DFT-HSE06 run on BaAl2S4, (100)-cut slab, about 8 Å thick (on the ordered crystal's own axes) finished: calculated electronic band gap = 4.6 eV
DFT-HSE06 run on NiAu2 [#139] finished: calculated electronic band gap = 0.0 eV
DFT-r2SCAN run on Pb3Sn2SeTe4(100) slab [#44], 8.9 Å film finished: calculated electronic band gap = 0.7 eV
MGGAC run on Mg3Sc4Hf [P4/mmm], (110) surface, 11.4 Å film finished: calculated electronic band gap = 0.0 eV
DFT-HSE06 run on Ag3Al7, (110) film, about 12 Å thick ({551} on the underlying cubic axes), with Sn for the outermost Al finished: calculated electronic band gap = 0.0 eV
HSEsol run on ordered ScIn0.8Ga0.2 [#123] finished: calculated electronic band gap = 0.0 eV
DFT-HSE06 run on Hf4Zr2CO2 [#12] finished: calculated electronic band gap = 0.0 eV
OFR2 run on ordered Mg0.2Zn0.8S0.6Te0.4 [#160] finished: calculated electronic band gap = 0.5 eV
PBEsol+DMFT run on TaV2N3 [#155] finished: calculated electronic band gap = 0.0 eV
HSE06@PBE run on ordered AgAl0.5Ga0.5S2 [#82] finished: calculated electronic band gap = 2.7 eV
DFT-PBEsol run on Ti4Rh5Al(110) slab [#123], 8.2 Å film finished: calculated electronic band gap = 0.0 eV
DFT-r2SCAN run on YSc2Al(110) slab [#99], 11.7 Å film finished: calculated electronic band gap = 0.0 eV